{"formula": "hexagonal Pd₂Ge", "sg": "P6̄2m", "xc": "r²SCAN, for the best-conducting or the mean polarisation", "remark": "above a zero of ε1 at 1.05 eV that is too damped to count", "E_pl of the lowest plasmon mode (best-conducting or average polarization) [eV]": 15.90}
{"formula": "wurtzite GaSb", "case": "temperature: 300", "xc": "derived from AMSET without the carriers' screening of phonons (r²SCAN's bands fitted to HSE06's, with spin-orbit coupling), and from the phonons' Boltzmann equation (r²SCAN)", "peak n-type ZT at 900 K with the lattice thermal conductivity scaled from 300 K": 0.49}
{"formula": "trigonal Ti₆Sb₂O", "sg": "P3̄m1", "xc": "DFT-PBEsol", "bulk modulus [GPa]": 144}
{"formula": "C16H20B2N2", "sg": "P-1", "xc": "G0W0 with the Bethe-Salpeter equation (from r²SCAN)", "remark": "estimated for the indirect exciton, with the direct one at 3.28 eV", "calculated optical bandgap at the G0W0/BSE level [eV]": 3.08}